Computed values

Formula & Case & Method & Remark & Solute segregation energy to the lowest-energy site from a substitutional site in bulk Ru (negative if bound) [eV] \\
\hline
hcp-Ru STGB (10$\bar{1}$1)[1$\bar{2}$10] with Cl solute & Γ = 1/0.66 atoms/nm² & r2SCAN meta-GGA & this method missed its lab check & -0.69 \\